DFT results

compound  system  theory  remark  d_min(Si–Ni) [Å]  longest Si–Ni bond length [Å]  bonded Si–Si distance [Å]  Si–C(ads) bond length [Å]
pristine (010) facet of Pnma NiSi (smallest lattice constant b)  surface Si atom (bonded to 4 Ni and Si, and to C of the adsorbate; 0.1 Å above the adsorbate-free surface's top heavy atom) beside intact adsorbed CF, coverage 0.89 per nm²  r2SCAN+rVV10  the thin slab distorts; the surface is metastable, as it has a lower form; a bond of the surface opens  2.31  2.43  2.57  1.90